First-principles data

With r²SCAN on r²SCAN+rVV10 geometries, we obtain for a surface Zr atom (bonded to 5 O, and to 2 F of the adsorbate; 0.8 Å below the adsorbate-free surface's top heavy atom) beside reacted ClF3 (split into ClF (on O and Zr) and 2 × F (on Zr)) on bare monoclinic ZrO2(-111) (coverage 0.75 per nm²) (remark: other products may be lower) a ground-state QTAIM charge of Zr of 2.72 e and a Zr Bader charge (core-hole state, incl. hole charge) of 2.80 e. Calculations on cyclo[CCHCHCCHCH] adsorbed on W(110) with RPBE//rev-vdW-DF2 (remark: the same calculation in rev-vdW-DF2 missed its lab check) yield a formation energy relative to CH4(g) and H2(g) of 7.21 eV.